{"formula": "clean Ge(100)-p(2×2) with asymmetric dimers", "case": "etch step XeF2(g) → 2 F (each on 1 Ge) + Xe (near the surface, with no covalent bond to it) (XeF2 breaking its Xe-F bond), periodic slab with a lateral area of 1.28 nm²", "xc": "rev-vdW-DF2//r²SCAN+rVV10", "remark": "not checked against measurements", "product energy relative to the separated reactants [eV]": -5.48}
{"formula": "amorphous MgAl2O4", "case": "reaction Al-O + H2O → Al-OH + H-O of one molecule with one Al-O bond, at one 1.83 Å bond picked for a low transition state, with the attacked Al bonded to 4 O, and the leaving O to 3 Al at angles of 112° and 131° to the bond", "xc": "rev-vdW-DF2 on r²SCAN+rVV10 geometries", "remark": "the same calculation in r2SCAN+rVV10 missed its lab check on reaction energies; a learned potential made the glass; other bonds change too; the search is unsure in glasses with a metal; includes a lasting rearrangement of the glass", "ΔE_rxn (vs. free molecule + empty glass, negative = favourable) [eV]": -0.43}
{"formula": "the reaction cyclo[C(CH2CH3)CH(O)CHCHCHCH]* → PhEt* + O* on Ru(10-11)", "case": "PhEt: ethylbenzene", "xc": "optB88-vdW//rev-vdW-DF2", "remark": "not checked against measurements", "reaction energy with each species adsorbed separately [eV]": -1.20}
{"formula": "Si0.5Ge0.5(100)-2×1 capped with one F per dimer atom", "case": "etch step (*Ge)2GeF2 + H(g) → (*Ge)GeHF2 + *Ge• (H• breaking the Ge-Ge back bond; once the site has reacted with 1 F2), lateral cell area of 1.22 nm²", "xc": "RPBE//r²SCAN+rVV10", "remark": "not checked against measurements; its electronic state is in doubt; one random arrangement of the alloy", "reaction energy relative to the separated reactants [eV]": -1.33}
{"formula": "reaction SiH4* → SiH3* + H* on Ni/Si-terminated NiSi(111) precovered with 1.3 (Cp) per nm²", "case": "simulation cell of 1.54 nm² in the surface plane", "xc": "optB88-vdW//rev-vdW-DF2", "remark": "not checked against measurements; an adsorbed state may be short-lived", "reaction energy with each species adsorbed separately [eV]": -1.27}
{"formula": "hfac* + NH3* → Hhfac* + NH2* on Ir(111)", "case": "Hhfac: hexafluoroacetylacetone (enol), hfac: hexafluoroacetylacetonate", "xc": "r²SCAN+rVV10//rev-vdW-DF2", "remark": "not checked against measurements", "reaction energy with each species adsorbed separately [eV]": 0.28}
{"formula": "the reaction CH3CH2CH2* → CH3CHCH2* + H* on Si-terminated TaSi2(10-12)", "xc": "RPBE//rev-vdW-DF2", "remark": "not checked against measurements", "reaction energy with each species adsorbed separately [eV]": 0.54}
{"formula": "a-SiCN:H (39 at.% H, Si36N22C28H54)", "case": "reaction Si-H + HCl → Si-Cl + H2 of one molecule with one Si-H bond, for a single site chosen for its low-energy transition state, bond length 1.5 Å, the Si under attack bound to 1 H, 2 N and 1 C and the departing H to 1 Si", "xc": "r²SCAN+rVV10", "remark": "this method missed its lab check on reaction energies; the glass is a bond-switching model", "ΔE_rxn (vs. free molecule + empty glass, by-product removed to the gas phase, negative = favourable) [eV]": -0.85}
{"formula": "elementary step AlH3(N(CH3)3)* → AlH2(N(CH3)3)* + H* over the Cu(111) slab", "xc": "r²SCAN+rVV10//rev-vdW-DF2", "remark": "this method puts whole depositions too far uphill", "reaction energy with each species adsorbed separately [eV]": -0.16}
{"formula": "Re(0001) with a terrace F density of 3.8 per nm²", "case": "etch step *ReF3 + *F → ReF4(g) (the Re is an adatom, and takes F from the terrace), lateral cell area of 1.05 nm²", "xc": "RPBE//r²SCAN+rVV10", "remark": "not checked against measurements; the path was followed in a higher electronic state", "energy of reaction to the adsorbed products, desorption energy not included [eV]": 0.25}
{"formula": "reaction iPr-amd* + O* → CH3CH(CH2)NC(CH3)NCH(CH3)CH3* + OH* on Co(0001)", "case": "iPr-amd: N,N'-diisopropylacetamidinate", "xc": "optB88-vdW//rev-vdW-DF2", "remark": "not checked against measurements", "reaction energy with each species adsorbed separately [eV]": 0.30}
{"formula": "surface reaction CNH* → CN* + H* on the Al-terminated γ-TiAl(110) surface", "xc": "RPBE//rev-vdW-DF2", "remark": "not checked against measurements", "reaction energy with each species adsorbed separately [eV]": -0.19}
{"formula": "dissociation of adsorbed SiClN(CH3)2 into adsorbed N(CH3)2 and adsorbed SiCl on the Ru/Si-terminated (110) surface of CsCl-type RuSi", "xc": "rev-vdW-DF2", "remark": "not checked against measurements", "reaction energy with each species adsorbed separately [eV]": 0.92}
{"formula": "hydroxylated m-ZrO2(-111) with 4.5 bridging OH/nm²", "case": "reaction O-[C4H12NSi]* + Hf(NMe2)4 → O-Hf(NMe2)3* + [C4H12NSi]NMe2* (Hf(NMe2)4 = tetrakis(dimethylamido)hafnium) at a full inhibitor layer of bis(dimethylamino)dimethylsilane (bound by SiMe2(NMe2)2 + H* → SiC4H12N* + C2H7N; 2.3 per nm²), less one molecule per cell,, lateral cell area: 1.33 nm²", "xc": "r²SCAN+rVV10", "remark": "not checked against measurements", "ΔE, separated reactants → adsorbed products [eV]": 0.37}
{"formula": "β-Si3N4(0001) with surface group densities of 6.0 nm⁻² (OH) and 6.0 nm⁻² (NH)", "case": "reaction O-H* + HfCl4 → O-HfCl3* + HCl, lateral cell area: 1.50 nm²", "xc": "r²SCAN+rVV10", "remark": "not checked against measurements; the slab has a lower form", "ΔE, separated reactants → adsorbed products [eV]": -0.14, "reaction energy from the separated reactants to the separated products [eV]": 0.27, "reaction energy from the separated reactants to the separated products, with the surface annealed [eV]": -0.07, "desorption energy E_des of the gas-phase product [eV]": 0.41}
{"formula": "otherwise H-saturated Si(001)(2×1)", "case": "reaction CH3* + H* → CH4(g) (recombinative desorption) at neighbouring atoms of two dimers in one row (Si-CH3 and Si-H), 2.36 nm² slab cell", "xc": "r²SCAN+rVV10", "remark": "not checked against measurements; a state with two lone dangling bonds may have a lower, spin-polarized form", "reaction energy including product desorption [eV]": 2.08, "E_rxn, adsorbed final state, no desorption [eV]": 1.98, "desorption energy E_des (gaseous product) [eV]": 0.11}
{"formula": "loss of one I atom from adsorbed SiICH3 to the surface, forming SiCH3* and I*, on Si-terminated MoSi2(112) in the tetragonal phase", "xc": "rev-vdW-DF2", "remark": "not checked against measurements; the surface itself rearranges", "reaction energy with each species adsorbed separately [eV]": -0.31}
{"formula": "Nb(110) with a terrace F density of 0.8 per nm²", "case": "etch step *Nb + *F → NbF(g) (the Nb is an adatom, and takes F from the terrace), lateral cell area of 1.23 nm²", "xc": "RPBE//r²SCAN+rVV10", "remark": "not checked against measurements; the open-shell product is less sure", "net reaction energy after product desorption [eV]": 4.41, "product desorption energy from the most stable adsorption geometry found [eV]": 4.36}
{"formula": "dissociation of adsorbed CH2CHCH2 into adsorbed CH2CHCH and H on the Al/Ni-terminated NiAl(110) surface", "xc": "optB88-vdW//rev-vdW-DF2", "remark": "not checked against measurements", "reaction energy with each species adsorbed separately [eV]": 0.27}
{"formula": "bare (100) face of TiN", "case": "reaction AlMe2(OiPr) → C5H12AlO* + H* (by C-H scission, on the surface's metal atoms; AlMe2(OiPr) = isopropoxodimethylaluminium), lateral cell area: 1.16 nm²", "xc": "optB88-vdW//r²SCAN+rVV10", "remark": "not checked against measurements", "ΔE, separated reactants → adsorbed products [eV]": -1.50}
{"formula": "amorphous HfO2 with 6.7 OH per nm²", "case": "reaction HfI4 → HfI3* + I*, 1.19 nm² cell", "xc": "HSE06-D3(BJ)//r²SCAN+rVV10", "remark": "not checked against measurements; one patch of a glass that a learned potential made", "ΔE, separated reactants → adsorbed products [eV]": -3.09}
{"formula": "surface reaction SiI2N(C(CH3)(NCH(CH3)2))(CH(CH3)2)(ads) → iPr-amd(ads) + SiI2(ads) on the Co/Si termination of CoSi(100)", "case": "iPr-amd: N,N'-diisopropylacetamidinate", "xc": "RPBE//rev-vdW-DF2", "remark": "not checked against measurements", "reaction energy with each species adsorbed separately [eV]": -1.38}
{"formula": "CH3CHO* dissociation to CH3CO* + H* at the (111) surface of rhodium", "xc": "r²SCAN+rVV10//rev-vdW-DF2", "remark": "not checked against measurements; the slab's lower magnetic state isn't used", "reaction energy with each species adsorbed separately [eV]": -0.70}
{"formula": "reaction Mo((CH3)3CN)2* → Mo(CH3C(CH2)(CH3)N)((CH3)3CN)* + H* on Si-terminated Mo3Si(110)", "xc": "RPBE//rev-vdW-DF2", "remark": "this method puts whole depositions too far uphill", "reaction energy with each species adsorbed separately [eV]": 0.77}